Task: estimate the r2SCAN meta-GGA result for MoCr2Si6 (space group C222, No. 21).
Answer: frequency of the strongest IR mode 376 1/cm, intensity of the strongest infrared line 3332 km/mol, summed IR intensity ΣI_IR 17798 km/mol and maximum polar LO phonon wavenumber 498 1/cm

Task: estimate the r2SCAN+rVV10 and r2SCAN result for Pb6LaO7Cl (space group C2/m, No. 12).
Answer: frequency of the strongest IR mode 239 1/cm, intensity of the strongest infrared line 2106 km/mol, summed IR intensity ΣI_IR 11740 km/mol and maximum polar LO phonon wavenumber 564 1/cm

Task: estimate the r2SCAN+rVV10 and r2SCAN result for SrCl2·2H2O (space group C2/c, No. 15).
Answer: frequency of the strongest IR mode 3565 1/cm, intensity of the strongest infrared line 1660 km/mol, summed IR intensity ΣI_IR 6788 km/mol and maximum polar LO phonon wavenumber 3602 1/cm

Task: estimate the r2SCAN meta-GGA result for BaLa2MgO5 (space group Immm).
Answer: frequency of the strongest IR mode 250 1/cm, intensity of the strongest infrared line 2194 km/mol, summed IR intensity ΣI_IR 7446 km/mol and maximum polar LO phonon wavenumber 723 1/cm

Q: What does r2SCAN meta-GGA give for scheelite-type sodium pertechnetate?
A: The frequency of the strongest IR mode is 906 1/cm, the intensity of the strongest infrared line is 1032 km/mol, the summed IR intensity ΣI_IR is 2214 km/mol and the maximum polar LO phonon wavenumber is 966 1/cm.

Task: estimate the r2SCAN meta-GGA result for praseodymium borate (space group Pnma, No. 62).
Answer: frequency of the strongest IR mode 1283 1/cm, intensity of the strongest infrared line 1166 km/mol, summed IR intensity ΣI_IR 3970 km/mol and maximum polar LO phonon wavenumber 1403 1/cm

Q: What does r2SCAN and HSE06 give for delafossite YbAgO2?
A: The frequency of the strongest IR mode is 319 1/cm, the intensity of the strongest infrared line is 1360 km/mol, the summed IR intensity ΣI_IR is 2094 km/mol and the maximum polar LO phonon wavenumber is 635 1/cm.

Task: estimate the r2SCAN+U+rVV10 and HSE06 result for Mn(H2SO4)2(HSO4)2 (space group P21/c).
Answer: frequency of the strongest IR mode 2892 1/cm, intensity of the strongest infrared line 10051 km/mol, summed IR intensity ΣI_IR 33347 km/mol and maximum polar LO phonon wavenumber 3166 1/cm

Q: What does r2SCAN meta-GGA give for YInV2O8 (space group I-4m2, No. 119)?
A: The frequency of the strongest IR mode is 780 1/cm, the intensity of the strongest infrared line is 5976 km/mol, the summed IR intensity ΣI_IR is 12114 km/mol and the maximum polar LO phonon wavenumber is 967 1/cm.

Task: estimate the r2SCAN+rVV10 and HSE06 result for C6H12MnN8O4 (space group P-1, No. 2).
Answer: frequency of the strongest IR mode 2149 1/cm, intensity of the strongest infrared line 5160 km/mol, summed IR intensity ΣI_IR 19358 km/mol and maximum polar LO phonon wavenumber 3328 1/cm

Task: estimate the r2SCAN+U+rVV10 and HSE06 result for Fe(NH3)2C2O4 (space group C2/c, No. 15).
Answer: frequency of the strongest IR mode 1599 1/cm, intensity of the strongest infrared line 1310 km/mol, summed IR intensity ΣI_IR 6556 km/mol and maximum polar LO phonon wavenumber 3493 1/cm

Task: estimate the r2SCAN meta-GGA result for Cu3MgScSe4 (space group P-43m, No. 215).
Answer: frequency of the strongest IR mode 331 1/cm, intensity of the strongest infrared line 979 km/mol, summed IR intensity ΣI_IR 1653 km/mol and maximum polar LO phonon wavenumber 353 1/cm